First-principles data

H at an interstitial site in amorphous In-Zn oxide (In:Zn = 5:1 at. ratio), 174-atom model no. 4
functional: HSE06 (relaxed in HSE06) + transition-state theory with r2SCAN prefactors
remark: a learned potential made the glass; the activation energy is too high, to judge by measurements
activation energy for defect diffusion (charge +1, 100–400 °C): 1.33 eV
log10 D_0 (cm²/s), q = +1, 100–400 °C: -1.7

amorphous SiO2 surface bearing 4.1 OH groups per nm², HfCl4 adsorbed on a full inhibitor layer of methanesulfonic acid (bound by MeSO3H + OH* → CH3SO3* + H2O; 3.4 per nm²), simulation cell cross-section 1.45 nm²
functional: rev-vdW-DF2//r2SCAN+rVV10
remark: not checked against measurements; one patch of a glass that a learned potential made; the slab has a lower form
molecular adsorption energy (negative if bound): -0.99 eV

surface-hydroxylated (0001) α-Al2O3 (areal density of bridging OH = 15.3 nm⁻²), surface O atom (bonded to H and 2 Al, and to Ga of the adsorbate; donating 2 H bonds to O; 0.1 Å above the adsorbate-free surface's top heavy atom) beside the adsorbed product of the step O-H* + GaMe3 → O-GaMe2* + CH4, at a coverage of 0.73/nm²
functional: r2SCAN ΔSCF on r2SCAN+rVV10 geometries
remark: its lab check passed, but had no case like this; the product may have lower forms
O 1s binding energy (referenced to the vacuum level of the adsorbate-free surface, calibrated to one measured line): 536.00 eV
O 1s binding energy shift relative to the substrate peak: 1.76 eV
ΔBE_initial(O 1s) vs. substrate peak: 1.40 eV
final-state relaxation term in BE(O 1s) − BE(substrate O 1s): 0.36 eV

PtF6(ads) → PtF5(ads) + F(ads) on Si-terminated PtSi(011) (axes b < a < c)
functional: harmonic transition-state theory on optB88-vdW//rev-vdW-DF2
remark: the same calculation in rev-vdW-DF2 missed its lab check on barriers; it probably has a faster way to split; further bonds break past the saddle
log10 of the forward rate constant in s⁻¹ at 200 °C: 13.0
log10 of the forward rate constant in s⁻¹ at 300 °C: 13.0
log10 of the forward rate constant in s⁻¹ at 400 °C: 13.0
log10 k_b (s⁻¹ per site, unit coverages) at 300 °C: -9.4
log10 of the reactive sticking probability at 300 °C: 0.0